Calculated properties

Q: What does PBEsol give for the (001) facet of Ti₅Nb₂ [C2/c, No. 15] (film thickness 10.7 Å) (remark: doubtful: the cells may differ in a second way, such as a distortion that only some of them made, so their differences needn't come from the stated change)?
A: The vacuum work function is 3.70 eV.

Q: What does r2SCAN give for the (0001) facet of Pt₃Pd₂Zn₄ [P-3m1, No. 164] (film thickness 8.0 Å)?
A: The vacuum work function is 4.98 eV.

Task: estimate the HSE06 result for the (110) facet of Ti₂MoAl [P4/mmm, No. 123] (film thickness 11.4 Å).
Answer: vacuum work function 4.57 eV

Q: What does SCAN+rVV10 give for Bi substituting for Te (site 1 of 3) in a sheet of Pt4S2Se3Te3 (1 in 6) (remark: doubtful)?
A: The vacuum work function is 4.59 eV.

Task: estimate the r2SCAN result for the (0001) facet of IrAl₃ [P6₃/mmc, No. 194] (film thickness 3.9 Å).
Answer: vacuum work function 3.44 eV

Q: What does LDA give for the (101) facet of CuSn₄ [P4/nbm, No. 125] (film thickness 8.6 Å)?
A: The vacuum work function is 4.12 eV.

Task: estimate the r2SCAN result for the (100) facet of Ir₃RhIn₄ [I4/mmm, No. 139] (film thickness 4.6 Å).
Answer: vacuum work function 4.67 eV

Q: What does HISS give for a nanosheet of NbCr₂Se₆ [C2/m, No. 12] (thickness 1 layer) (remark: doubtful: this k-mesh is coarse for a metal)?
A: The vacuum work function is 6.39 eV.

Q: What does HSE03 give for a (110)-oriented film of Pd₂AuZn (with a thickness of about 9 Å)?
A: The vacuum work function is 4.89 eV.

Q: What does HSE06 give for the (110) facet of TiNbMoAl [P4mm, No. 99] (film thickness 4.6 Å)?
A: The vacuum work function is 4.85 eV.

Q: What does HLE16 give for the (110) surface of Hf2Pt2AlSb [I-42d] (8.8 Å film)?
A: The vacuum work function is 4.30 eV.

Task: estimate the LDA result for the (11-20) surface of VMo2C2 [R-3m] (10.3 Å film).
Answer: vacuum work function 4.55 eV

Q: What does LDA give for a (110) film of Pt3Ag7 (about 9 Å thick ({111} on the underlying cubic axes), with Au for the outermost Ag)?
A: The vacuum work function is 5.59 eV.

Task: estimate the PBEsol result for a (110)-oriented film of La₈Zn (≈8-Å-thick layer, film plane {100} in the underlying cubic frame, outermost La exchanged for Ce).
Answer: vacuum work function 2.99 eV

Task: estimate the r²SCAN+D3(BJ)-ATM result for the (100) facet of Ti₈In [I4/mmm, No. 139] (film thickness 4.4 Å).
Answer: vacuum work function 3.44 eV

Q: What does rVV10 give for a nanosheet of YInSe₃ [R3m, No. 160] (2 monolayers) (remark: doubtful)?
A: The vacuum work function is 4.15 eV.